First-principles data

Y2NiP in Amm2, (110) surface, 8.3 Å film | DFT (PBEsol) | E_surf 1.24 J/m2
GeI₂ in #166, 2D sheet, 3 ML | DFT (LDA) | valence band maximum below the vacuum level 5.97 eV
La2ZnTiO6 in P21/c, Hf substituting for La, 1 in 8 | DFT (PBEsol) | total magnetic moment per cell 1 μB | maximum atom-resolved spin moment 0.200 μB
Ga₃K in #22, Si substituting for Ga (5-fold site), 1 out of 18 | SevenNet-0 (machine-learned potential) | ΔE_sub 0.33 eV